{"formula": "unsupported (11-20) slab of corundum-type α-Al2O3 (space group R-3c) containing 6 cation layers", "case": "Miller indices referred to a 4.8 × 4.8 × 13.0 Å cell, under +2% biaxial strain, clean surfaces", "xc": "one-shot HSE06 on r²SCAN+rVV10 orbitals and geometries", "remark": "not checked against measurements; the k-mesh can miss a band edge", "electron affinity measured from the bulk EC to the mean of the two surface vacuum levels [eV]": 1.73}
{"formula": "CH2CHCHCH2 adsorbed on Mo(110)", "xc": "rev-vdW-DF2", "adsorption-induced change in zero-point energy [eV]": -0.1, "net Bader charge of the adsorbate [e]": -1.16, "ΔΦ upon adsorption (1 adsorbate per 1.12 nm²) [eV]": -0.56, "maximum harmonic vibrational wavenumber of the adsorbate [cm-1]": 3065}
{"formula": "the gas-phase dissociative ionization e⁻ + PtBr2(CO) → PtBr(CO) + Br⁺ + 2 e⁻", "xc": "ωB97M-V//ωB97X-D3(BJ)", "remark": "not checked against measurements; includes a large, rough spin-orbit shift", "Eth (thermochemical, 0 K) [eV]": 13.63}
{"formula": "Al2Ca", "sg": "Fd-3m, #227", "case": "off-center C_Al", "xc": "RPBE + defect scattering theory", "remark": "not checked against measurements", "Δρ0/c in the dilute limit [μΩ cm per at.%]": 16.0}
{"formula": "the Σ5 (001) twist grain boundary in CsCl-type NiAl", "xc": "RPBE", "remark": "not checked against measurements", "grain-boundary energy, γGB [J m⁻²]": 0.990}
{"formula": "a-InGaZnO4 model prepared by cooling at 270 K/ps", "case": "O atom (bonded to 1 In and 3 Zn; to 1 In, 1 Ga and 2 Zn without the defect; 2.66 Å from the defect) at interstitial H (charge -1; as H on metal; nearest metals Ga at 1.6 Å, Zn at 2.5 Å, Zn at 2.8 Å, Ga at 3.1 Å and Ga at 3.2 Å)", "xc": "HSE06 on r²SCAN geometries", "remark": "such values missed their lab check; a learned potential made the glass; usually not the lowest form at this charge", "NQCC C_Q for ¹⁷O [MHz]": 1.83}
{"formula": "InP", "sg": "F-43m, #216", "case": "substitutional Ga on the P site at a perfect screw dislocation, Burgers vector 1/2⟨110⟩, line along ⟨110⟩, core structure: glide set, reconstructed with a double period, one defect per 16.7 Å of line", "xc": "HSE06 on r²SCAN geometries", "remark": "the same calculation in r2SCAN missed its lab check in Si", "defect–dislocation binding energy for q = 0, positive for attraction [eV]": 1.88, "defect–dislocation binding energy for q = -1, positive for attraction [eV]": 1.49}
{"formula": "amorphous In-Ga-Zn-O (In:Ga:Zn = 1:1:2)", "case": "In atom (bonded to 5 O at 2.06 to 2.34 Å), no defects, quench #5", "xc": "HSE06 on r²SCAN geometries", "remark": "such values missed their lab check, which had only other elements; a learned potential made the glass", "¹¹⁵In quadrupolar coupling constant C_Q [MHz]": -185}